Compound  Space group  Method  Remark  Result
Ni3Sn-type InNi₃  -  r2SCAN  -  principal component of the electric field gradient at the nickel site -1.80 ×10²¹ V/m²; EFG asymmetry (Ni) 0.71; size of the Ni NMR quadrupolar coupling C_Q 7.04 MHz; max. NQR freq. (Ni) 3.80 MHz; principal component of the electric field gradient at the indium site 0.60 ×10²¹ V/m²; EFG asymmetry (In) 0.53
orthorhombic Pt₂Sb  Cmc2₁  r2SCAN  -  Pt 5d PDOS at E_F (states/eV/Pt atom) 0.36; Sb 5s PDOS at E_F (states/eV/Sb atom) 0.094; Sb 5p PDOS at E_F (states/eV/Sb atom) 0.31
monoclinic ScYSrTe₄  P2/m  r²SCAN + SOC  -  valence-band spin-splitting energy 0.00 meV; valence-band spin-splitting strength α_v 0.00 eV Å; SOC-induced conduction-band spin splitting 0.00 meV; conduction band spin splitting parameter α_c 0.00 eV Å
monoclinic Ga₂Ca₄Ge₅  P2/m  r2SCAN  -  Im ε_inter at ħω = 0.5 eV 40; Im ε_inter at ħω = 0.75 eV 24; Im ε_inter at ħω = 1 eV 17; Im ε_inter at ħω = 1.25 eV 21; Im ε_inter at ħω = 1.5 eV 20; Im ε_inter at ħω = 2 eV 17
NiPdSe2  P-1  r2SCAN  -  net spin moment 0.00 Bohr magnetons per atom
orthorhombic Cu₃NiLa₂  Pmm2  r2SCAN  -  ρλ product along the least favorable axis 15.2 ×10⁻¹⁶ Ω m²
Fe21O23  P1  r²SCAN+U  -  volume 10.4 Å3/atom
triclinic C₁₆H₂₀INO₂  P-1  r²SCAN+rVV10  -  number of 2p electrons per carbon atom in filled states 2.8; band center ε_2p − E_VBM of occupied C states -5.51 eV; number of 1s electrons per hydrogen atom in filled states 0.6; band center ε_1s − E_VBM of occupied H states -6.20 eV; number of 2p electrons per oxygen atom in filled states 4.6; band center ε_2p − E_VBM of occupied O states -4.82 eV
tetragonal GaPd₁₂Fe₃  P4/mmm  r2SCAN  -  bulk modulus B_0 184 GPa
monoclinic PuCs₂Br₄Cl₂  C2/m  r²SCAN+U  -  ⟨V_Bader⟩(Cs) 39.9 Å3; ⟨V_Bader⟩(Pu) 18.7 Å3; ⟨V_Bader⟩(Br) 40.3 Å3; ⟨V_Bader⟩(Cl) 34.8 Å3
monoclinic Y₂PrTl₃Se₆  C2/m  r²SCAN+rVV10 shifted to the HSE06 gap  -  refractive index in the long-wavelength limit 2.72; electronic part of the relative permittivity (ε_el) 7.42; real part of the complex refractive index at 589 nm 2.99; optical birefringence (λ → ∞) 0.076; optical birefringence at 589 nm 0.101; energy at which direct absorption first reaches 1 per micrometre 2.75 eV
orthorhombic Ta₄CaN₆  Cmcm  r2SCAN  -  Ca 3d PDOS at E_F (states/eV/Ca atom) 0.013; Ta 5d PDOS at E_F (states/eV/Ta atom) 0.31; N 2p PDOS at E_F (states/eV/N atom) 0.068
tetragonal Bi₂TbO₄Cl  P4/mmm  r2SCAN  4f levels left out  calculated direct band gap 2.13 eV; calculated E_g^SOC 1.70 eV; calculated lowest direct bandgap including spin-orbit interaction 1.98 eV
rhombohedral BiPt₈La₃  R3m  r2SCAN  -  shortest Pt–Pt bond length 2.72 Å; minimum Pt–Bi interatomic distance 2.95 Å; minimum La–Pt interatomic distance 3.09 Å
monoclinic K₂RbBAs₂  C2/c  r²SCAN + SOC  -  valence-band spin-splitting energy 0.00 meV; valence-band spin-splitting strength α_v 0.00 eV Å; SOC-induced conduction-band spin splitting 0.00 meV; conduction band spin splitting parameter α_c 0.00 eV Å
tetragonal Mg₆ScLa  P4/mmm  r2SCAN  -  abs. cross section per particle volume (small sphere in water, 400–700 nm) 24 μm²/μm³; abs. cross section per particle volume (small sphere in water, 700–1350 nm) 5.7 μm²/μm³
cubic Co₄Ag₃SrO₁₂  Im-3  r²SCAN+U  -  Ag 4d PDOS at E_F (states/eV/Ag atom) 0.044; Sr 4d PDOS at E_F (states/eV/Sr atom) 0.006; Co 3d PDOS at E_F (states/eV/Co atom) 0.18; O 2p PDOS at E_F (states/eV/O atom) 0.12
rhombohedral Ba₃Al₂H₆P₆O₁₈  R-3  r2SCAN  -  in-plane electron effective mass m*_ab 1.5 m0; effective electron mass in the c direction 1.5 m0
tetragonal Cr₃YSr₂O₈  P4/mmm  r²SCAN+U  -  elastic shear modulus 81.3 GPa; Young's modulus of elasticity 207 GPa; Poisson's ratio (μ) 0.27; crystallographic density D_x 5.37 g/cm3; K 148 GPa; universal anisotropy index (5G_V/G_R + K_V/K_R − 6) 0.69
tetragonal InMn₂Zr₃  P4/mmm  r2SCAN  -  average QTAIM charge of Zr 0.82 e; average QTAIM charge of Mn -0.78 e; average QTAIM charge of In -0.90 e
Cu3MnO6  Cmmm  r²SCAN+U  -  bulk modulus divided by modulus of rigidity 2.89; longitudinal wave velocity 6.85 km s⁻¹; transverse elastic wave velocity v_t 3.33 km s⁻¹; mean sound speed 3.74 km s⁻¹; T_D 519 K; minimum lattice contribution to the thermal conductivity 1.6 W/m-K
CsC8  P6222  r2SCAN  -  principal component of the electric field gradient at the cesium site -15.9 ×10²¹ V/m²; EFG asymmetry (Cs) 0.02; size of the Cs NMR quadrupolar coupling C_Q 1.32 MHz; max. NQR freq. (Cs) 0.282 MHz
orthorhombic KRbAs  Pmma  HSE06  -  calculated direct band gap 0.09 eV
tetragonal LiFrTe  P4/nmm  r²SCAN+rVV10  -  conduction-band effective mass 0.26 m0